Computed values

According to r²SCAN, a neutral Al vacancy (12-fold site) in Ti2Co3Al3 (P4mm) (32-atom cell) has an average nearest-neighbor outward relaxation at the defect site of -0.018 angstrom and a max. displacement of host atoms of 0.124 angstrom.

According to r²SCAN, the neutral Bi vacancy (site 1 of 2) in Ca8Bi5S (I-4, No. 82) (28-atom simulation cell) has an average nearest-neighbor outward relaxation at the defect site of 0.097 angstrom and a max. displacement of host atoms of 0.356 angstrom.

At the r²SCAN level, the neutral Sn vacancy in La2FeSnO6 (R-3, No. 148) (40-atom simulation cell) (remark: not the ground state) shows an average nearest-neighbor outward relaxation at the defect site of 0.217 angstrom and a max. displacement of host atoms of 0.762 angstrom.

At the r²SCAN level, a neutral Ru antisite on the Co site (next to 9 Co and 3 Ni) in RuCo2Ni (P3m1, No. 156) (36-atom simulation cell) shows an average nearest-neighbor outward relaxation at the defect site of 0.037 angstrom and a max. displacement of host atoms of 0.046 angstrom.

At the HSE06 level, a neutral Sb antisite on the Al site (site 2 of 6) in Al6P3As2Sb (Cm, No. 8) (72-atom simulation cell) shows an average nearest-neighbor outward relaxation at the defect site of 0.273 angstrom and a max. displacement of host atoms of 0.307 angstrom.

At the r²SCAN level, a neutral In antisite on the Zn site (site 2 of 2) in MgRh4Zn2In (P4/mmm, No. 123) (32-atom simulation cell) shows an average nearest-neighbor outward relaxation at the defect site of 0.041 angstrom and a max. displacement of host atoms of 0.042 angstrom.

At the PBEsol level, a neutral Cu antisite on the Ni site in CoNiCu2 (R3m, No. 160) (36-atom simulation cell) shows an average nearest-neighbor outward relaxation at the defect site of 0.012 angstrom and a max. displacement of host atoms of 0.015 angstrom.

At the HSE06 level, a neutral Ga-on-In antisite (site 5 of 6) in ScIn6GaN8 (Pm) (32-atom cell) shows an average nearest-neighbor outward relaxation at the defect site of -0.141 angstrom and a max. displacement of host atoms of 0.153 angstrom.

At the r²SCAN level, the neutral C vacancy (next to 2 Si and 2 W) in WTi2SiC4 (Pm, No. 6) (32-atom simulation cell) shows an average nearest-neighbor outward relaxation at the defect site of 0.000 angstrom and a max. displacement of host atoms of 0.236 angstrom.

At the PBEsol level, a neutral Cd antisite on the Sn site in Pb3CdSn2S6 (P-1, No. 2) (36-atom simulation cell) shows an average nearest-neighbor outward relaxation at the defect site of -0.110 angstrom and a max. displacement of host atoms of 0.197 angstrom.

According to PBEsol, a neutral Si vacancy (site 3 of 7) in Si11C (Pmm2) (48-atom cell) has an average nearest-neighbor outward relaxation at the defect site of -0.429 angstrom and a max. displacement of host atoms of 0.937 angstrom.

At the r²SCAN level, a neutral Mg vacancy (6-fold site) in Mg4TiSiO8 (C2/m) (28-atom cell) shows an average nearest-neighbor outward relaxation at the defect site of 0.108 angstrom and a max. displacement of host atoms of 0.218 angstrom.

At the r²SCAN level, the neutral Si vacancy (5-fold site) in ordered LaNi2Ge0.5Si1.5 (P-4m2, No. 115) (30-atom simulation cell) shows an average nearest-neighbor outward relaxation at the defect site of 0.317 angstrom and a max. displacement of host atoms of 0.340 angstrom.

According to r2SCAN+rVV10, a neutral F vacancy (site 2 of 3) in CrGe2F6 (P-1) (36-atom cell) has an average nearest-neighbor outward relaxation at the defect site of -0.291 angstrom and a max. displacement of host atoms of 0.467 angstrom.

According to r²SCAN, a neutral Ga antisite on the B site in Ga2BN3 (Imm2, No. 44) (30-atom simulation cell) has an average nearest-neighbor outward relaxation at the defect site of 0.261 angstrom and a max. displacement of host atoms of 0.281 angstrom.

According to r²SCAN, a neutral Si-on-Sn antisite (next to 4 Ge) in SnGe4Si (Pm) (24-atom cell) has an average nearest-neighbor outward relaxation at the defect site of -0.149 angstrom and a max. displacement of host atoms of 0.198 angstrom.